Task: estimate the HSE06 hybrid DFT result for a S-for-O substitution (SO) in bixbyite diindium trioxide [Ia3̄] (charge +3, spin 1/2, about C1 symmetry, nucleus: In with 6 O at 2.11 to 2.22 Å, 4.84 Å from the atom with the most spin) (remark: this charge is never the stable one).
Answer: quadrupolar coupling constant C_Q of ¹¹⁵In -110 MHz, asymmetry of the EFG tensor 0.44, Voronoi atomic spin population ρ 0.000 electrons, N_s↑ − N_s↓ in the atom's PAW sphere -0.003 electrons and d-orbital spin population in the atom's PAW sphere 0.004 electrons